Within hybrid DFT (HSE06), intermetallic Ti2MoRu [P4/mmm] is found to have a volume of 14.9 Å³ per atom. Measurements on unstrained CaO (NaCl type, Fm-3m) find a smallest direct gap of 6.88 eV (single crystal, 2 K, direct gap at X point). Within DFT (r2SCAN), calcium oxide (-2% biaxial strain in the (111) plane) is found to have a theoretical smallest direct gap of 4.490 eV. Within DFT (LDA), thiophosphoryl fluoride [Pmn21] (at 1 GPa) is found to have a volume of 15.3 Å³ per atom. Within DFT (r2SCAN), VHfCN [I41md] is found to have a formation energy of -1.11 eV per atom.